Simulation summary

| Formula | Symmetry | Case | Method | Volume [Å³ per atom] |
|---|---|---|---|---|
| HfSi5N8 | I-4, No. 82 | +2% biaxial strain in the (001) plane | DFT (r2SCAN) | 10.6 |